We ran DFT-PBEsol on Si (space group Fd-3m) (stretched along [211], otherwise unconstrained) (remark: not checked against measurements) and found that its nominal tensile strain at the stress maximum is 22.5 %.
When W (space group Im-3m) (in tension along [211], other stresses relaxed) is calculated with RPBE (remark: not checked against measurements), the nominal tensile strain at the stress maximum is 15 %.
We ran RPBE on GeTe (space group R3m) (polar rhombohedral structure, in tension along [10-10], other stresses relaxed) (remark: not checked against measurements; the functionals may not fail in the same way; the crystal gives way abruptly) and found that its nominal tensile strain at the stress maximum is 2.5 %.
We ran DFT-r2SCAN on InP (space group F-43m) (stretched along [110], otherwise unconstrained) (remark: not checked against measurements) and found that its nominal tensile strain at the stress maximum is 24.1 %.
When Au (space group Fm-3m) (stretched along [100], otherwise unconstrained) is calculated with DFT-r2SCAN (remark: not checked against measurements; in r2SCAN an instability sets in before the peak), the nominal tensile strain at the stress maximum is 32.5 %.
When Rh (space group Fm-3m) (stretched along [111], otherwise unconstrained) is calculated with RPBE (remark: not checked against measurements; in r2SCAN an instability sets in before the peak), the nominal tensile strain at the stress maximum is 20 %.
When SiO2 (space group P3121) (low-quartz structure, tension ∥ [10-1-1], all other σ_ij = 0) is calculated with DFT-PBEsol (remark: not checked against measurements; the functionals may not fail in the same way; the indices depend on the axes' setting, which may be turned 180° about c from the usual one), the nominal tensile strain at the stress maximum is 4.1 %.
We ran RPBE on C (space group Fd-3m) (stretched along [111], otherwise unconstrained) (remark: not checked against measurements) and found that its nominal tensile strain at the stress maximum is 12.5 %.
We ran RPBE on BN (space group F-43m) (stretched along [100], otherwise unconstrained) (remark: not checked against measurements; in r2SCAN an instability sets in before the peak) and found that its nominal tensile strain at the stress maximum is 42.5 %.
We ran DFT-r2SCAN on Al (space group Fm-3m) (stretched along [100], otherwise unconstrained) (remark: not checked against measurements; in r2SCAN an instability sets in before the peak) and found that its nominal tensile strain at the stress maximum is 30 %.
We ran DFT-PBEsol on InSb (space group F-43m) (stretched along [111], otherwise unconstrained) (remark: not checked against measurements) and found that its nominal tensile strain at the stress maximum is 18.8 %.
We ran DFT-PBEsol on TiN (space group Fm-3m) (stretched along [210], otherwise unconstrained) (remark: not checked against measurements; in r2SCAN an instability sets in before the peak) and found that its nominal tensile strain at the stress maximum is 16.1 %.